{"formula": "AlAg2SrSb", "sg": "I4mm", "case": "La atom occupying a Sr lattice site, 1 of 5 replaced", "xc": "DFT (LDA)", "substitution energy [eV]": -0.41}
{"formula": "Ti2SrPbO6", "sg": "P4mm", "case": "Sc atom occupying a Sr lattice site, 1 of 4 replaced", "xc": "DFT-PBE", "substitution energy [eV]": 0.32}